* Pu2Cl2F3 (C2/m): r2SCAN+U net spin moment 0.0 μ_B/atom
* FrAlH2 (Cmcm): r²SCAN average QTAIM charge of Fr 0.80 e, average QTAIM charge of Al 0.83 e, average QTAIM charge of H -0.81 e
* PdPS (Pbcn): r2SCAN+rVV10 average QTAIM charge of Pd 0.18 e, average QTAIM charge of P 0.39 e, average QTAIM charge of S -0.57 e
* Pt2InAl (Pmmm): r²SCAN volume-specific absorption cross-section σ_abs/V of a small sphere in H₂O (400–700 nm) 17 μm²/μm³, volume-specific absorption cross-section σ_abs/V of a small sphere in H₂O (700–1350 nm) 6.1 μm²/μm³
* ZnInON (Pmc21): r²SCAN V/N 14 Å³ per atom
* FeNiPd (I4mm): r²SCAN on-site magnetic moment m_Fe 3.16 μB, on-site magnetic moment m_Ni 0.85 μB, on-site magnetic moment m_Pd 0.29 μB
* Tl2PaNpO6 (I4/mmm): r²SCAN ΔE_hull 26 meV/atom, cohesive energy 5.94 eV atom⁻¹, density ρ 9.81 g/cm3, spin-orbit-corrected formation energy per atom -2.736 eV atom⁻¹
* NaYTeS (R3m): r2SCAN+rVV10 mh* (ab plane) 0.45 m_0, mh* along c 4.9 m_0
* Na2MgNiF6 (P21/c): HSE computed electronic band gap 6.6 eV
* CaZnPF (P4/nmm): r²SCAN shortest Ca–F bond length 2.34 angstrom, shortest Zn–P bond length 2.46 angstrom
* La4Ge2N (Cmce): r²SCAN La 5d orbital occupancy per atom 1.8, DOS-weighted average of E − EF over occupied La 5d states -2.19 eV, La 4f orbital occupancy per atom 0.2, DOS-weighted average of E − EF over occupied La 4f states -1.88 eV, Ge 4s orbital occupancy per atom 1.4, DOS-weighted average of E − EF over occupied Ge 4s states -7.92 eV
* TlCoTc2O8 (C2/m): r2SCAN+U Tl 6s orbital occupancy per atom 1.9, DOS-weighted average of E − EF over occupied Tl 6s states -4.76 eV, Tl 6p orbital occupancy per atom 0.4, DOS-weighted average of E − EF over occupied Tl 6p states -5.69 eV, Co 3d orbital occupancy per atom 7.2, DOS-weighted average of E − EF over occupied Co 3d states -3.95 eV
* C15H12Br2O3 (P-1): r2SCAN+rVV10 C 2p orbital occupancy per atom 2.7, occupied C 2p band center relative to the valence band maximum -5.03 eV, H 1s orbital occupancy per atom 0.7, occupied H 1s band center relative to the valence band maximum -5.56 eV, O 2p orbital occupancy per atom 4.3, occupied O 2p band center relative to the valence band maximum -4.10 eV
* CaGaAl2 (Pnma): r²SCAN average QTAIM charge of Ca 1.38 e, average QTAIM charge of Ga -2.18 e, average QTAIM charge of Al 0.40 e
* TaBe (Cmcm): r²SCAN computed Eg (with SOC) 0.00 eV
* La2Ir3GaSi4 (P-4m2): r²SCAN bulk modulus B0 151 GPa